Calculated properties

- Cd2Pt2Mg3 (space group R-3m): PET-OMat-S (machine-learned potential) lowest optical phonon at the zone centre (negative if imaginary) 47.50 cm⁻¹
- CoPt2Cu (space group P4/mmm): rSCAN magnetic moment 0.65 μB per atom